Calculated properties

compound  case  theory  remark  ¹⁷⁷Hf HFC principal value A_ii (lowest in magnitude) [MHz]  ¹⁷⁷Hf principal hyperfine coupling constant (middle by magnitude) [MHz]  largest-magnitude principal value of the ¹⁷⁷Hf hyperfine tensor [MHz]
m-hafnium(IV) oxide  (Lu(Hf)–Cuᵢ) defect complex, charge +1, spin 1/2, about C1 symmetry, nucleus: Hf with 7 O at 2.05 to 2.20 Å and 1 Cu at 2.55 Å, 2.55 Å from the atom with the most spin  hybrid DFT (HSE06)  hardly checked against measurements for such a metal; the isotropic part lacks core polarization  -5.03  -5.37  -6.11